DFT results

- Cl-terminated Si(001)-(2×1), reaction AsH3(g) + Cl* → AsH2* + HCl(g) (exchange with a surface group; the two bonds swap partners) at a surface Si atom, A_cell = 2.36 nm²: HSE06-D3(BJ)//r²SCAN+rVV10 with a ωB97M-V cluster correction (remark: not checked against measurements) pre-reaction adsorption energy (negative = energetically favorable) -0.17 eV, final-state energy with the by-product desorbed, referenced to the isolated reactants 0.27 eV, ΔE (separated reactants → adsorbed products, before desorption) 0.44 eV
- SiO₂(101) surface in the α-cristobalite phase with a silanol number of 4.9 OH/nm² (single silanols), etch step (*O)2GeF2 + HF(g) → (*O)GeF3 + *OH (HF breaking the Ge-O back bond; once the site has reacted with 1 HF; Ge in place of the reacting Si atom), A_cell = 1.63 nm²: rev-vdW-DF2//r²SCAN+rVV10 (remark: not checked against measurements) energy of adsorption before reaction (negative = favourable) -0.63 eV, relative energy of the product (separated reactants = 0) -0.27 eV